Calculated properties

Cl substituting for Al in an off-center position in orthorhombic Al$_6$Re (Cmcm, #63) (Wyckoff position 8e (Al)) was studied in RPBE (remark: not checked against measurements; a lower pair with a displaced host atom isn't counted), where its formation energy above that of the most favorable Cl site, at the Al-rich extreme where the formation energy of a native defect falls to zero equals 1.52 eV, its formation energy above that of the most favorable Cl site, at the Re-rich extreme where the formation energy of a native defect falls to zero equals 0.31 eV and its relative formation energy of Cl (most stable site = 0) at chemical potentials midway between the two limits equals 0.52 eV.